First-principles data

Calculations on a complex of scandium incorporated on the hafnium sublattice and sulfur incorporated on the oxygen sublattice in monoclinic hafnia (charge 0, spin 1/2, on the O site with 3 Hf at a mean 2.08 Å, about C1 symmetry, nucleus: O with 4 Hf at 2.15 to 2.26 Å, 2.84 Å from the atom with the most spin) with DD-PBE0 on HSE06 geometries (remark: this charge is never the stable one) yield an isotropic part of the ¹⁷O hyperfine tensor of -16.1 MHz, an anisotropic ¹⁷O hyperfine coupling constant b (A∥ = a + 2b) of -6.98 MHz, a quadrupolar coupling constant χ of oxygen-17 of -0.57 MHz and a Voronoi atomic spin population ρ of 0.046 electrons.